Simulation summary

At the HSE06 hybrid DFT level, trigonal HgZnS2 (space group P3m1) shows a calculated least direct gap of 1.44 eV, a calculated band gap with spin-orbit coupling of 1.43 eV, a density of 6.00 g/cm³ and an energy above competing phases of 35 meV/atom. According to r2SCAN meta-GGA, a (111)-oriented tetragonal SrPd2Sb2 surface (space group P4/nmm) has a work function of 4.02 eV.